## monoclinic HfO2 in P21/c, Mg-on-Hf substitution complexed with a Ta-on-Hf substitution
HSE06 results
total magnetisation (charge state -1): 0 μB
total magnetisation (charge state -2): 1 μB
total magnetisation (charge state -3): 2 μB